First-principles data

shorted metal-ferroelectric-metal structure of Pca2_1 HfO2(001) with W(110) as top and bottom electrodes, 8 cation planes thick, bcc W strained to fit the film, abrupt single-domain model, polarization counted from cubic fluorite, with 1/2 H added for each outermost cation at its top interface, polarized away from the top interface by r2SCAN+rVV10 (remark: not checked against measurements; includes any change in the interface's reconstruction) -> uncorrected E_add(H) relative to the stoichiometric interface and H2 at 0 K -0.53 eV per H added
shorted metal-ferroelectric-metal structure of Pca2_1 HfO2(111) with Ru(0001) as top and bottom electrodes, 6 cation planes thick, hcp Ru strained to fit the film, abrupt single-domain model, polarization counted from cubic fluorite, with 1/2 H added for each outermost cation at its top interface, polarized toward the top interface by LDA on r2SCAN+rVV10 geometries (remark: not checked against measurements; includes any change in the interface's reconstruction) -> uncorrected E_add(H) relative to the stoichiometric interface and H2 at 0 K -0.73 eV per H added
shorted FeCAP made of (001)-oriented Pca21 Hf0.5Zr0.5O2 and (111)-oriented, titanium-terminated TiN electrodes, monodomain ordered-alloy film 8 cation layers thick, rock-salt TiN strained into registry with it, atomically sharp interfaces, cubic fluorite taken as zero polarization, H added to the top interface at 1/2 per outermost cation, Pup state (toward the top electrode) by PBEsol on r2SCAN+rVV10 geometries (remark: not checked against measurements; the reference film became distorted at an interface; includes any change in the interface's reconstruction) -> uncorrected E_add(H) relative to the stoichiometric interface and H2 at 0 K -0.56 eV per H added